Formula	Space group	System	Method	Remark	Result
amorphous GeSe2	-	reaction Se-Se + HBr → Se-Br + H-Se of one molecule with one Se-Se bond, at one 2.41 Å bond picked for a low transition state, with the attacked Se bonded to 1 Ge and 1 Se, and the leaving Se to 1 Ge and 1 Se at an angle of 86° to the bond, at the transition state	r²SCAN+rVV10	a learned potential made the glass	q_Bader(attacked Se) -0.14 e; Bader charge of the leaving selenium -0.23 e; Bader charge of the bromine from the molecule -0.45 e; q_Bader(transferred H) 0.00 e
interstitial H in a non-crystalline In-Ga-Sn mixed oxide (In:Ga:Sn = 4:1:1 by moles of metal)	-	155-atom supercell, sample 2	DD-PBE0 + transition-state theory with r²SCAN prefactors	a learned potential made the glass; the activation energy is too high, to judge by measurements on In-Ga-Zn oxides	activation energy of the defect's diffusivity at charge +1, 100 to 400 °C 1.13 eV; Arrhenius pre-exponential of the diffusivity as log10(D_0 in cm²/s), q = +1, T = 100–400 °C -2.1
chlorine-passivated silicon (111) surface	-	reaction GeH2(g) + Cl* → GeH2Cl* (insertion in a surface bond) at a surface Si atom, lateral cell size 1.15 nm²	r²SCAN+rVV10	its k-points omit Γ, so the gap may be too wide	computed E_gap (thin slab, incl. surface states, before reaction) 1.19 eV; computed band gap E_g of the thin slab with its surface states in the product-adsorbed configuration 1.21 eV
bilayer of α-In2Se3-type In2S3 (fourfold side down) on α-In2Se3-type In2S3 (fourfold side up) midway between AcBbA BcCaB and AcBbA CaAbC stacking	-	biaxially strained by +4%, stacking written from the bottom layer up, anion sites capitalized	LDA	not checked against measurements	ΔE relative to AcBbA BcCaB stacking 31.48 meV per unit cell; interlayer distance between facing atomic planes 2.913 angstrom
In₂O₃ (amorphous)	-	In atom (neighbours O at 2.04, 2.10, 2.10 and 2.32 Å; nearest metal In at 3.16 Å; 1.62 Å from the defect) at an O vacancy with one H 3.3 Å away (charge 0; as H on metal; the missing O was bonded to 3 In; the metals nearest to the vacant site are In at 1.6 Å, In at 2.1 Å, In at 2.4 Å, In at 3.1 Å and In at 3.8 Å)	HSE06 on r²SCAN geometries	a learned potential made the glass; this form is never the stable one in HSE06	s contribution to the local spin moment in the PAW sphere 0.049 electrons; p spin population ρ_p inside the atom's PAW sphere 0.041 electrons; d contribution to the atomic spin moment inside the PAW sphere 0.011 electrons
amorphous In-Ga-Zn oxide (In:Ga:Zn = 2:1:1)	-	O atom (bonded to 1 In, 1 Ga and 2 Zn; 2.26 Å from the defect) at interstitial H (charge -1; as a hydroxyl; nearest metals Zn at 2.4 Å, Zn at 2.4 Å, Ga at 2.8 Å, In at 2.9 Å and Ga at 3.0 Å)	HSE06 on r²SCAN geometries	such values missed their lab check; a learned potential made the glass; it may ionize in a larger cell; metals trap two of the electrons, and in HSE06 such forms are almost never as stable as charge +1	¹⁷O quadrupole coupling C_Q (eQV_zz/h) 4.21 MHz
4-atom Fe cluster on bare β-Si₃N₄(0001)	-	most stable of the structures adsorbed flat	r²SCAN+rVV10	the surface is metastable, as it has a lower form	shortest Fe-Fe distance in the cluster 2.40 angstrom; distance to the nearest surface N atom 1.90 angstrom; Bader net charge on the supported cluster (positive = electron-deficient) 2.36 e; Hirshfeld-partitioned net spin moment on the supported cluster 7.3 μB; binding energy of the cluster to the surface, relative to the free cluster in the same frozen geometry (positive if bound) 13.71 eV
bare anatase TiO2(101)	-	Cl atom (bonded to Al, and to Ti of the surface; one of 2 alike) of intact adsorbed AlCl3, coverage 0.86 per nm²	r²SCAN+rVV10	-	bond length d(Cl-Al) 2.19 angstrom; r(Cl_ads–Ti_surf) 2.68 angstrom; vertical position with respect to the top non-H surface atom prior to adsorption 1.7 angstrom
elementary step ZrBr₄(ads) + AlI₃(ads) → AlBrI₃(ads) + ZrBr₃(ads) on Al-terminated D0_23 ZrAl₃(110)	-	-	optB88-vdW//rev-vdW-DF2	this method puts whole depositions too far uphill	reaction energy with each species adsorbed separately 1.40 eV
ScBr₃* + H* → ScBr₂* + HBr* reaction on Al/Sc-terminated Al₃Sc(111) predosed to 10.3 H per nm²	-	lateral cell area: 1.16 nm²	rev-vdW-DF2	this method missed its lab check on clean surfaces' barriers; the layer rearranges into a higher form than its reference, and a lower one may exist; the path's real top is probably higher; only an estimate, as no saddle converged	activation barrier with respect to the separately adsorbed reactants 2.36 eV
monoclinic hafnium oxide	-	S–W defect pair (S_O–W_Hf), charge -1, spin 3/2, on the O site with 3 Hf at a mean 2.08 Å, about C1 symmetry, nucleus: O with 2 Hf at 1.99 to 2.11 Å and 1 W at 2.02 Å, 2.02 Å from the atom with the most spin	r²SCAN on HSE06 geometries	in a test radical the isotropic part was over 25% off the all-electron value	¹⁷O isotropic hyperfine coupling constant -3.57 MHz; axial component of the ¹⁷O hyperfine tensor, (A∥ − A_iso)/2 1.87 MHz
NH₂/H-terminated GaN(101̄0) (one NH₂ on each top-layer Ga, one H on each top-layer N)	-	surface Ga atom (bonded to 3 N, and to O of the adsorbate; 1.8 Å below the adsorbate-free surface's top heavy atom) beside reacted atomic O (turned into H2NO (with NH2 from the slab, on Ga)), surface coverage 1.01 nm⁻²	PBEsol ΔSCF on r²SCAN+rVV10 geometries	its lab check passed, but had no case like this; other products may be lower	Ga 2p3/2 binding energy shift relative to the substrate peak 0.19 eV
alpha-Al2O3	R-3c	Ni on Al's site, charge 0, spin 1/2, about C1 symmetry, nucleus: Al with 6 O at 1.84 to 1.98 Å, 3.49 Å from the atom with the most spin	r²SCAN on HSE06 geometries	-	²⁷Al quadrupolar coupling constant 2.27 MHz; local spin population from Voronoi analysis 0.002 electrons
HfF₄ + SiCl₃ → HfF₃ + SiCl₃F (abstraction, gas phase)	-	-	r²SCAN-D4//ωB97X-D3(BJ)	the same calculation in ωB97M-V missed its lab check on activation energies; the saddle lies below the separated products; part of the path wasn't followed, so the barrier may be higher; strong spin-orbit coupling is left out	transition-state enthalpy at 298 K (relative to the separated reactants, doublet path) 15.2 kJ/mol
the reaction Zn(C2H5)F* → Zn(C2H5)* + F* on Pt(111)	-	-	rev-vdW-DF2	-	d(Zn–F) at the transition state for the bond being cleaved 3.68 angstrom; absolute value of the transition-state imaginary frequency, frozen slab 36 cm⁻¹; Q_ads^TS (Bader, net) -0.06 e; ΔZPE‡ (forward) 0.01 eV
4H-silicon carbide	P6₃mc	B–C defect pair (B_Si–C_Si), 4H polytype, charge 0, spin 1/2, on the quasi-cubic site of Si and the quasi-cubic site of Si, about C1 symmetry, nucleus: Si with 4 C at 1.86 to 1.92 Å, 1.92 Å from the atom with the most spin	DD-PBE0 on HSE06 geometries	the isotropic part lacks core polarization	Si-29 contact hyperfine constant 28.2 MHz; anisotropic ²⁹Si hyperfine constant b (A∥ = a + 2b) 1.28 MHz
monolayer AgBiP₂Se₆ in the CuInP₂S₆ structure	-	nonpolar reference, fully relaxed	r²SCAN+rVV10	not checked against measurements	total energy referenced to the polar configuration 0.99 meV per 10-atom cell
gaseous Ag(PMe3)	-	name: (trimethylphosphine)silver	G0W0@ωB97X-D3(BJ)//ωB97X-D3(BJ)	not checked against measurements	electron binding energy of occupied level 7, numbered downward from the highest with degenerate levels taken together 12.5 eV; electron binding energy of occupied level 8, numbered downward from the highest with degenerate levels taken together 14.3 eV; electron binding energy of occupied level 9, numbered downward from the highest with degenerate levels taken together 14.8 eV; electron binding energy of occupied level 10, numbered downward from the highest with degenerate levels taken together 15.5 eV; electron binding energy of occupied level 11, numbered downward from the highest with degenerate levels taken together 15.9 eV; electron binding energy of occupied level 12, numbered downward from the highest with degenerate levels taken together 18.4 eV
wurtzite aluminum nitride	-	B–C defect pair (B_Al–C_N), charge 0, spin 1/2, about C1 symmetry, nucleus: N with 1 B at 1.66 Å and 3 Al at 1.91 to 1.92 Å, 2.66 Å from the atom with the most spin	HSE06	-	isotropic hyperfine parameter A_iso of ¹⁴N 7.78 MHz; ¹⁴N anisotropic hyperfine constant b (A∥ = a + 2b) 2.09 MHz; quadrupolar coupling constant C_Q for nitrogen-14 1.51 MHz; quadrupole asymmetry parameter 0.08; local spin population from Voronoi analysis 0.037 electrons; atomic s spin population ρ_s (PAW sphere) 0.003 electrons
α-quartz silica	-	Zr–F defect pair (Zr_Si–Fᵢ), charge 0, spin 1/2, about C1 symmetry, nucleus: Zr with 4 O at 1.91 to 2.16 Å and 1 F at 2.07 Å, part of the defect, 2.16 Å from the atom with the most spin	HSE06	the isotropic part is numerically unsure by about 3 MHz; the isotropic part lacks core polarization	⁹¹Zr principal hyperfine coupling constant of smallest magnitude 12.9 MHz; ⁹¹Zr principal hyperfine coupling constant of intermediate magnitude 16.0 MHz; ⁹¹Zr hyperfine interaction tensor eigenvalue of greatest magnitude 16.8 MHz
dissociative electron attachment to gas-phase WF₄(NH₂) producing WF₄⁻ and NH₂	-	-	CCSD(T)//ωB97X-D3(BJ)	not checked against measurements	thermodynamic threshold energy at 0 K 1.49 eV
outward diffusion of F at the Si-terminated tetragonal WSi2(112) surface	-	the most weakly bound atom of an adsorbed layer of 4.8 F atoms/nm² (4 per cell), with the others left on the surface, from its most stable site up to 2.15 Å deep to that on the surface	r²SCAN+rVV10 on rescaled rev-vdW-DF2 geometries	not checked against measurements; a host atom moved far off its site; the saddle leads to a state with another adatom moved	overall barrier height excluding zero-point energy 1.16 eV
ordered Hf₀.₅Zr₀.₅O₂	Pc	N–Ta defect pair (N_O–Ta_Hf), polar orthorhombic phase, Hf and Zr in alternate (001) planes, charge +2, at a 3-fold site of O, C1 symmetry, local vibrational mode: the only one	r2SCAN	its lab check passed, but had no case like this; may lie within the host's longitudinal optical band	harmonic ¹⁴N → ¹⁵N isotope shift for the defect N atom -11.4 cm⁻¹; ¹⁶O → ¹⁸O isotope shift of the harmonic frequency for an O atom 1.54 Å from the defect N atom -13.6 cm⁻¹
the reaction Si2Cl6* → 2 SiCl3* on Si-terminated NbSi2(10-12) precovered with 3.3 N(CH3)2 per nm²	-	1.53 nm² cell	harmonic transition-state theory on RPBE//rev-vdW-DF2	an adsorbed state may be short-lived; the surface itself rearranges; the layer rearranges into a higher form than its reference, and a lower one may exist; the search may have missed a lower arrangement of the layer; a lower path, on which other bonds change too, may exist; only an estimate, as no saddle converged; may be too fast, as any rise to the separated fragments isn't counted; the reactant is unbound in this method, so this means little	log10 of the rate constant of the forward reaction in s⁻¹ at 200 °C -31.0; log10 of the rate constant of the forward reaction in s⁻¹ at 300 °C -23.7; log10 of the rate constant of the forward reaction in s⁻¹ at 400 °C -18.5